According to r2SCAN, Sc2ReC3 (P63/mmc) has a formation enthalpy of -0.35 eV per atom.

According to r2SCAN, LiCo2As2 (I4/mmm) has a formation enthalpy of -0.29 eV per atom.

At the r2SCAN level, HfTaSb (I4/mmm) shows a formation enthalpy of -0.41 eV per atom.

At the r2SCAN level, YNb3S6 (R32) shows a formation enthalpy of -1.62 eV per atom.

According to r2SCAN, LaPtSb (P63mc) has a formation enthalpy of -1.34 eV per atom.

According to r2SCAN, sodium orthotantalate (C2/m) has a formation enthalpy of -2.52 eV per atom.

According to r2SCAN, Y2Sc3S2 (I4/mmm) has a formation enthalpy of -1.27 eV per atom.

At the r2SCAN level, Pd3ZnIn2 (P4/mmm) shows a formation enthalpy of -0.56 eV per atom.